Crystal  Space group  System  Functional  Remark  Result
CrB-type NbB  -  orientation-averaged, single crystal, diffuse surface scattering (p = 0)  PBEsol + a Boltzmann size-effect model  not checked against measurements; its bulk resistivity comes from a calculation that missed its lab check  ρ(295 K) of a square wire, w = h = 5 nm 37.4 μΩ cm; ρ(295 K) of a square wire, w = h = 10 nm 23.3 μΩ cm; ρ(295 K) of a square wire, w = h = 20 nm 16.0 μΩ cm; ρ(295 K) of a square wire, w = h = 50 nm 11.6 μΩ cm
D022 TaPd3  I4/mmm  (101) top surface, current along [010], single crystal with fully diffuse surfaces  r2SCAN + a Boltzmann size-effect model  not checked against measurements; its bulk resistivity comes from a calculation that missed its lab check  ρ(295 K) of a square wire, w = h = 5 nm 28.0 μΩ cm; ρ(295 K) of a square wire, w = h = 10 nm 19.2 μΩ cm; ρ(295 K) of a square wire, w = h = 20 nm 14.2 μΩ cm
L12 Al3Sc  Pm-3m  (111) single crystal, in-plane transport perpendicular to [10-1], fully diffuse surface scattering (p = 0)  r2SCAN + a Boltzmann size-effect model  not checked against measurements; its bulk resistivity comes from a calculation that missed its lab check  ρ(295 K) of a square wire, w = h = 5 nm 31.1 μΩ cm; ρ(295 K) of a square wire, w = h = 10 nm 18.8 μΩ cm; ρ(295 K) of a square wire, w = h = 20 nm 12.3 μΩ cm
D022 Al3Ta  -  J ∥ [1-11] on (110), single crystal, diffuse surfaces with p = 0, Strukturbericht D0_22  r2SCAN + a Boltzmann size-effect model  not checked against measurements; its bulk resistivity comes from a calculation that missed its lab check  ρ(295 K) of a square wire, w = h = 5 nm 136 μΩ cm; ρ(295 K) of a square wire, w = h = 10 nm 84.3 μΩ cm; ρ(295 K) of a square wire, w = h = 20 nm 56.2 μΩ cm
WAlB MAB phase  -  orientation-averaged, single crystal, diffuse surface scattering (p = 0)  RPBE + a Boltzmann size-effect model  not checked against measurements; its bulk resistivity comes from a calculation that missed its lab check  ρ(295 K) of a square wire, w = h = 5 nm 98.9 μΩ cm; ρ(295 K) of a square wire, w = h = 10 nm 65.3 μΩ cm; ρ(295 K) of a square wire, w = h = 20 nm 48.1 μΩ cm; ρ(295 K) of a square wire, w = h = 50 nm 38.1 μΩ cm
L10 PdZn  -  orientation-averaged, single crystal, diffuse surface scattering (p = 0)  PBEsol + a Boltzmann size-effect model  not checked against measurements; its bulk resistivity comes from a calculation that missed its lab check  ρ(295 K) of a square wire, w = h = 5 nm 28.4 μΩ cm; ρ(295 K) of a square wire, w = h = 10 nm 16.2 μΩ cm; ρ(295 K) of a square wire, w = h = 20 nm 10.0 μΩ cm; ρ(295 K) of a square wire, w = h = 50 nm 6.22 μΩ cm
V2B3  Cmcm  (010) top surface, current along [001], single crystal with fully diffuse surfaces  r2SCAN + a Boltzmann size-effect model  not checked against measurements; its bulk resistivity comes from a calculation that missed its lab check  ρ(295 K) of a square wire, w = h = 5 nm 25.8 μΩ cm; ρ(295 K) of a square wire, w = h = 10 nm 18.0 μΩ cm; ρ(295 K) of a square wire, w = h = 20 nm 14.0 μΩ cm
NbPd2  Immm  (100) top surface, current along [010], single crystal with fully diffuse surfaces  r2SCAN + a Boltzmann size-effect model  not checked against measurements; its bulk resistivity comes from a calculation that missed its lab check  ρ(295 K) of a square wire, w = h = 5 nm 27.6 μΩ cm; ρ(295 K) of a square wire, w = h = 10 nm 19.0 μΩ cm; ρ(295 K) of a square wire, w = h = 20 nm 14.7 μΩ cm
Ni3Sb  Pmmn  (110) top surface, current in that plane and perpendicular to [001], single crystal with fully diffuse surfaces, with the a axis shorter than b  r2SCAN + a Boltzmann size-effect model  not checked against measurements; its bulk resistivity comes from a calculation that missed its lab check  ρ(295 K) of a square wire, w = h = 5 nm 33.2 μΩ cm; ρ(295 K) of a square wire, w = h = 10 nm 22.7 μΩ cm; ρ(295 K) of a square wire, w = h = 20 nm 17.4 μΩ cm
TiCr2  Fd-3m  monocrystalline with (110) top facet, current flow along [1-10], zero surface specularity  r2SCAN + a Boltzmann size-effect model  not checked against measurements; its bulk resistivity comes from a calculation that missed its lab check  ρ(295 K) of a square wire, w = h = 5 nm 38.6 μΩ cm; ρ(295 K) of a square wire, w = h = 10 nm 26.5 μΩ cm; ρ(295 K) of a square wire, w = h = 20 nm 20.2 μΩ cm
Ta  Im-3m  averaged over orientations, single crystal with fully diffuse surfaces  r2SCAN + a Boltzmann size-effect model  not checked against measurements  ρ(295 K) of a square wire, w = h = 5 nm 22.2 μΩ cm; ρ(295 K) of a square wire, w = h = 10 nm 17.9 μΩ cm; ρ(295 K) of a square wire, w = h = 20 nm 15.8 μΩ cm; ρ(295 K) of a square wire, w = h = 50 nm 14.6 μΩ cm
D022 VNi3  I4/mmm  (110) single crystal, in-plane transport perpendicular to [1-11], fully diffuse surface scattering (p = 0)  r2SCAN + a Boltzmann size-effect model  not checked against measurements; its bulk resistivity comes from a calculation that missed its lab check  ρ(295 K) of a square wire, w = h = 5 nm 39.1 μΩ cm; ρ(295 K) of a square wire, w = h = 10 nm 26.0 μΩ cm; ρ(295 K) of a square wire, w = h = 20 nm 19.4 μΩ cm
hexagonal TaSi2  -  orientation-averaged, single crystal, diffuse surface scattering (p = 0)  PBEsol + a Boltzmann size-effect model  not checked against measurements; its bulk resistivity comes from a calculation that missed its lab check  ρ(295 K) of a square wire, w = h = 5 nm 75.1 μΩ cm; ρ(295 K) of a square wire, w = h = 10 nm 54.4 μΩ cm; ρ(295 K) of a square wire, w = h = 20 nm 43.9 μΩ cm; ρ(295 K) of a square wire, w = h = 50 nm 37.8 μΩ cm
ScGe2  Cmcm  averaged over orientations, single crystal with fully diffuse surfaces  RPBE + a Boltzmann size-effect model  not checked against measurements; its bulk resistivity comes from a calculation that missed its lab check  ρ(295 K) of a square wire, w = h = 5 nm 49.0 μΩ cm; ρ(295 K) of a square wire, w = h = 10 nm 34.8 μΩ cm; ρ(295 K) of a square wire, w = h = 20 nm 27.7 μΩ cm; ρ(295 K) of a square wire, w = h = 50 nm 23.8 μΩ cm
LuNi2Ge2  I4/mmm  (001) top surface, current along [100], single crystal with fully diffuse surfaces  r2SCAN + a Boltzmann size-effect model  not checked against measurements; its bulk resistivity comes from a calculation that missed its lab check  ρ(295 K) of a square wire, w = h = 5 nm 58.9 μΩ cm; ρ(295 K) of a square wire, w = h = 10 nm 44.6 μΩ cm; ρ(295 K) of a square wire, w = h = 20 nm 37.3 μΩ cm
FeB-type HfSi  Pnma  (001) top surface, current in that plane and perpendicular to [010], single crystal with fully diffuse surfaces  r2SCAN + a Boltzmann size-effect model  not checked against measurements; its bulk resistivity comes from a calculation that missed its lab check  ρ(295 K) of a square wire, w = h = 5 nm 84.3 μΩ cm; ρ(295 K) of a square wire, w = h = 10 nm 51.3 μΩ cm; ρ(295 K) of a square wire, w = h = 20 nm 34.4 μΩ cm